Calculated properties

Compound	Symmetry	Functional	Result	experiment
In4Sr	C2/m	r²SCAN	density 6.23 g/cm³; energy above competing phases -14 meV/atom; cohesive energy 2.69 eV/atom; states at Fermi level 0.16 per eV per atom	-
WO2F2·H2O	Pmn21	r²SCAN+rVV10	density 4.55 g/cm³; energy above competing phases 32 meV/atom; cohesive energy 4.95 eV/atom	-
InAg2Y2	I4/mmm	r²SCAN	density 7.27 g/cm³; energy above competing phases 14 meV/atom; cohesive energy 3.71 eV/atom; states at Fermi level 0.50 per eV per atom	-
SrGeOSe2	P212121	r²SCAN	density 4.45 g/cm³; energy above competing phases -34 meV/atom; cohesive energy 4.36 eV/atom	density 4.6 g/cm³ (orthorhombic, calculated from X-ray cell)